First-principles data

slab model of the tetragonal HfO2 (112) surface (P42/nmc, free-standing, 8 cation layers), indexed on a 3.6 × 3.6 × 5.2 Å cell, with 1 × (O replaced by 2 Cl) on each face per 36 Å² cell by LDA on r²SCAN+rVV10 geometries (remark: not checked against measurements; the bare film is only metastable; it may have no barrier to the lower form; only metastable) → energy change from the bare film (per O replaced by 2 Cl, taking up HCl and giving off H2O, negative if favorable) -2.751 eV
α-SiO2(0001) (quartz) with 9.7 geminal Si–OH groups per nm², Ti atom (bonded to 4 F, and to 2 O of the surface) of intact adsorbed TiF4, coverage 0.70 per nm² by r²SCAN ΔSCF on r²SCAN+rVV10 geometries (remark: not checked against measurements; less sure, as electrons probably drifted into a level that the hole pulls down; less sure for a transition metal in a compound) → core-level Ti 2p3/2 binding-energy shift (relative to Ti bonded to 4 F in gaseous TiF4) -2.15 eV, final-state (screening) part of the Ti 2p3/2 shift (relative to Ti bonded to 4 F in gaseous TiF4) -1.44 eV